Computed values

Crystal  Symmetry  Theory  Remark  Energy of formation [eV/atom]
ordered In₀.₂₅Ga₀.₇₅Sb₀.₅As₀.₅  R3m, rhombohedral  PBEsol  -  -0.17
ordered In₀.₆Al₀.₄P₀.₈Sb₀.₂  R3m, rhombohedral  vdW-DF2  -  -0.34
intermetallic CuZn₂Al  Pmm2, orthorhombic  PBEsol  -  -0.05
In₄NP₂As  Pm, monoclinic  HSE06  doubtful: it includes the strain energy of another functional's geometry  -0.14
ordered BeSnP₁.₅As₀.₅  C2, monoclinic  LDA  doubtful: it includes the strain energy of another functional's geometry  -0.22
potassium chromium hydride (K₂CrH₅)  P4/mmm, tetragonal  PET-OMat-S (machine-learned potential)  not the ground state  -0.14
CaYPS  R3m, rhombohedral  LDA  -  -2.03
intermetallic Mg₃Pd₃Zn₂  Immm, orthorhombic  PBEsol  -  -0.56
CaHgAsCl  R-3m  PET-OMAD-S+D3(BJ) (machine-learned potential)  -  -1.19
intermetallic Ba₂MgIn₃  Cm, monoclinic  PBEsol+D3(BJ)  doubtful: it includes the strain energy of another functional's geometry  -0.44
In₅Ga₂P₃As₄  R3m, rhombohedral  r²SCAN  -  -0.36
PbSn3Te3Se  Amm2  r²SCAN  -  -0.35
Rb3O4F  I4/mmm  PBEsol  -  -1.26
strontium ruthenium rhodium germanide (Sr₂RuRhGe₂)  P4̄m2, tetragonal  PET-OMat-S (machine-learned potential)  doubtful: it relaxed to a cell whose proportions differ from the given one's by over 8%  -0.59
palladium silver oxide (PdAgO₂)  R3̄m, rhombohedral  LDA  doubtful: it includes the strain energy of another functional's geometry  -0.51
ScSb₃S₆  R3̄, rhombohedral  r²SCAN  -  -0.74